Computed values

r2SCAN molecular dynamics gives the recoil ejection of Si(OH) from the surface of β-Si3N4(0001) with OH and NH coverages of 6.0 and 6.0 nm⁻² (individual trajectory after a 22.09 eV surface-normal kick toward the vacuum on Si(OH) as a whole, linked to the slab by 3 Si–N bonds, its Si located 1.31 Å below the uppermost atom, 1.50 nm² cell at 0 K) a sphere-integrated magnetic moment on the Si(OH) fragment after 5.58 fs of 0.00 μB, a sphere-integrated magnetic moment on the Si(OH) fragment after 11.2 fs of 0.00 μB, a sphere-integrated magnetic moment on the Si(OH) fragment after 17.85 fs of 0.00 μB, a sphere-integrated magnetic moment on the Si(OH) fragment after 26.11 fs of 0.28 μB, a sphere-integrated magnetic moment on the Si(OH) fragment after 35.83 fs of 0.23 μB and a sphere-integrated magnetic moment on the Si(OH) fragment after 47.36 fs of 0.01 μB. r²SCAN gives the silicon-containing Σ = 3 (112)[1-10] symmetrical tilt boundary in face-centred cubic Ir (solute in place of Ir, solute density per area 5.52 nm⁻²) a closest Si-Ir approach of 2.45 Å, a min. Si-Si interatomic distance, d_min of 2.72 Å, a Bader charge of the Si solute of 1.32 e and a change in grain boundary normal expansion with respect to the clean boundary of -0.16 Å. r2SCAN ΔSCF on r2SCAN+rVV10 geometries predicts that a C atom (in a molecule with no bond to the surface; bonded to O and 2 C; one of 2 alike) of intact adsorbed hexafluoroacetylacetone (enol) on amorphous SiO2 with a surface OH density of 4.1 nm⁻² (adsorption density 0.69 nm⁻²) (remark: its lab check passed, but had no case like this; one small patch, and a learned potential made the glass; the surface is metastable, as it has a lower form) has a C 1s core-electron binding energy (CEBE) from the adsorbate-free substrate's vacuum level on a scale anchored to one measured line of 293.72 eV. r2SCAN+rVV10 gives an O atom (bonded to H and C, and to Zr of the surface; donating an H bond to O) of intact adsorbed MeOH on surface-hydroxylated m-ZrO2(-111) (4.5 OH_br/nm²) (adsorption density 0.75 nm⁻²) (remark: a bond of the surface opens) a d(O–H) of 1.06 Å, a d(O–C) of 1.43 Å, an O–Zr bond length to the surface of 2.23 Å, a donated H-bond length (H···O) of 1.45 Å and a height relative to the topmost heavy atom of the surface before adsorption of 0.5 Å. RPBE//rev-vdW-DF2 predicts that TaCl5 adspecies on the Al termination of Al3Ta(110) (remark: the same calculation in rev-vdW-DF2 missed its lab check) has a binding energy to the surface (negative if bound) of -0.93 eV and a formation energy referenced to solid Ta and gas-phase HCl and H2 of -4.67 eV. rev-vdW-DF2 gives the surface reaction AlH2Cl_ads → AlHCl_ads + H_ads on NiAl(110), Al/Ni termination a d_TS(Al-H), breaking bond of 2.25 Å, a ν_imag of the transition state (magnitude, slab frozen) of 292 cm-1 and a q_Bader(ads) at the TS of 0.20 e. r2SCAN-D4//ωB97X-D3(BJ) gives the gas-phase dissociative ionization e⁻ + Ti(C5Me5)(OMe)3 → Ti(C5Me5)(OMe)2⁺ + OCH3 + 2 e⁻ (remark: not checked against measurements) a thermochemical onset at 0 K of 9.44 eV. r²SCAN predicts that a zb-Al0.75Sc0.25N supercell whose cation sublattice is 4.17% magnesium and whose anion sublattice is 4.17% oxygen (zero external stress, random alloy modelled by one Al34Sc12Mg2N46O2 SQS) (remark: not checked against measurements) has an energy difference from the wurtzite phase, E − E_wurtzite of 104.1 meV per formula unit. optB88-vdW//rev-vdW-DF2 gives the reaction Al(CH3)2(Cp)* → Al(CH3)2* + (Cp)* on Al/Sc-terminated Al3Sc(111) (remark: the same calculation in rev-vdW-DF2 missed its lab check) an activation energy from the adsorbed reactant of 0.16 eV and a TS energy vs. gas-phase reactant of -1.25 eV. harmonic transition-state theory on RPBE//rev-vdW-DF2 gives the reaction Ru(chd)(CO)* → Ru(CO)* + chd* on Ru(10-15) (chd: 1,3-cyclohexadiene) a log10 k_fwd (s⁻¹) at 200 °C of 7.7, a log10 k_fwd (s⁻¹) at 300 °C of 8.8, a log10 k_fwd (s⁻¹) at 400 °C of 9.6 and a lg(k_rev/s⁻¹) at 300 °C, site-normalised, unit coverages of 3.9. B2GP-PLYP-D3(BJ)//ωB97X-D3(BJ) predicts that the O-loss channel forming OsO2F2⁻ in DEA to gaseous OsO3F2 (remark: not checked against measurements) has a thermochemical onset at 0 K of 1.08 eV. r²SCAN gives an O atom (bonded to 2 In and 2 Zn; 2.74 Å from the defect) at an O vacancy holding two H (charge +2; as one H on metal and a hydroxyl; the missing O was bonded to 2 In and 2 Zn; nearest metals Zn at 1.9 Å, In at 2.2 Å, In at 2.2 Å, Zn at 2.6 Å and Zn at 3.5 Å) in a-InGaZnO (In:Ga:Zn = 2:1:1) (remark: not checked against measurements; a learned potential made the glass; without the cell's charged background, about 0.2 eV higher per unit of positive charge; with the core hole its sign may differ) an initial-state O 1s core-level binding energy shift relative to the O average in the defect-free film of 0.77 eV and an initial-state O 1s core-level binding energy shift relative to the same atom in the defect-free structure of 0.49 eV. ωB97M-V without VV10//ωB97X-D3(BJ) gives gaseous SnF4(PMe3) (name: tetrafluoro(trimethylphosphine)tin) (remark: not checked against measurements) a static isotropic electronic polarizability α_iso of 14.6 Å3. a collision-limit estimate on r2SCAN-D4//PBE0-D3(BJ) predicts that the gas-phase reaction Rh(EtCp)(cod) → Rh(EtCp) + cod (cod: 1,5-cyclooctadiene) (remark: not checked against measurements) has a common logarithm of an upper bound on the high-pressure-limit rate constant in s⁻¹ at 200 °C of -20.6, a common logarithm of an upper bound on the high-pressure-limit rate constant in s⁻¹ at 300 °C of -13.2 and a common logarithm of an upper bound on the high-pressure-limit rate constant in s⁻¹ at 400 °C of -8.0. r2SCAN ΔSCF predicts that C on O's site next to F on O's site in HfZrO4 in Pc (polar orthorhombic phase, Hf and Zr in alternate (001) planes, charge +1, on the O site with 2 Zr at 2.04 to 2.16 Å and 1 Hf at 2.13 Å and the O site with 2 Hf at 2.04 to 2.13 Å and 1 Zr at 2.17 Å, atom: Zr with 5 O at 2.06 to 2.14 Å, 1 C at 2.15 Å and 1 F at 2.46 Å, 2.2 Å from the defect) (remark: such values missed their lab check, which had only other elements) has a Zr 3d BE shift vs. pristine crystal of -0.70 eV, an initial-state component of the zirconium 3d XPS chemical shift, referenced to the defect-free host of -0.48 eV and a final-state term of the Zr 3d CLS (referenced to the defect-free bulk) of -0.22 eV. HISS predicts that a regular C-C bond with added H near the interface of SiO2 on the polar faces of 4H-SiC (model 4) (in the 4H-SiC, 1.1 Å away from interface 1 with SiO2, Si face (0001)) (remark: one site in one model; shallow levels aren't counted; the passivant doesn't stay bonded at the defect; the defect moves or rebonds away from this site) has a trap charge state in equilibrium with E_F at E_v of 4H-SiC of 1 e and a stable charge state at the CBM of 4H-SiC of -1 e.